Computed values

DFT-HSE06 predicts that V substituting for Cr in CrOF3 (P41) (1 in 8) has a computed largest spacing between adjacent energy levels near the Fermi level of 4.113 eV, a computed gap between the highest occupied and lowest unoccupied levels of 4.113 eV, a net spin magnetisation per cell of 7 Bohr magnetons and a largest atomic spin magnetic moment of 0.940 Bohr magnetons. optB88-vdW predicts that I_S in Ag2CdS2Se2Si (Fmm2) (1 of 8 replaced) has a computed largest spacing between adjacent energy levels near the Fermi level of 0.370 eV and a computed gap between the highest occupied and lowest unoccupied levels of 0.000 eV. DFT-HSE06 predicts that Cd_Ga (next to 3 As and 1 P) in ordered Ga0.75Al0.25P0.25As0.75 (Pmm2) (1 of 12 replaced) has a computed largest spacing between adjacent energy levels near the Fermi level of 1.666 eV and a computed gap between the highest occupied and lowest unoccupied levels of 0.000 eV. DFT-HSE06 predicts that Ag_Ge in ilmenite-type zinc metagermanate (R-3) (1 of 8 replaced) (remark: doubtful: the run may have ended in a false, metastable or unconverged electronic or spin state) has a computed largest spacing between adjacent energy levels near the Fermi level of 1.821 eV and a computed gap between the highest occupied and lowest unoccupied levels of 0.911 eV. DFT-HSE06 predicts that Pb_Ag in silver nitrate (P2_12_12) (1 of 8 replaced) has a computed largest spacing between adjacent energy levels near the Fermi level of 3.305 eV and a computed gap between the highest occupied and lowest unoccupied levels of 0.000 eV. DFT-HSE06 predicts that V_Se^{0} (site 2 of 2) in ordered BaS0.25Se0.75 (R-3m) (32-site supercell) (remark: doubtful: the moment doesn't fit the electron count, so bands are partly filled on this k-mesh) has a computed largest spacing between adjacent energy levels near the Fermi level of 1.844 eV, a computed gap between the highest occupied and lowest unoccupied levels of 0.000 eV, a net spin magnetisation per cell of 0.750 Bohr magnetons and a largest atomic spin magnetic moment of 0.010 Bohr magnetons. DFT-HSE06 gives Se_Te^{0} in SeTeW (Pmmn) (24-site supercell) a computed largest spacing between adjacent energy levels near the Fermi level of 1.306 eV and a computed gap between the highest occupied and lowest unoccupied levels of 1.306 eV. DFT-HSE06 gives BaCrO6Se (C2) a computed largest spacing between adjacent energy levels near the Fermi level of 2.602 eV, a computed gap between the highest occupied and lowest unoccupied levels of 2.602 eV and a largest atomic spin magnetic moment of 2.024 Bohr magnetons.